Computed values

Formula & Functional & Remark & Bond dissociation energy at 0 K [eV] \\
\hline
gas-phase dissociation BMe2(SiMe3) → BMe(SiMe3) + CH3 & r²SCAN-D4//ωB97X-D3(BJ) & not checked against measurements & 3.91 \\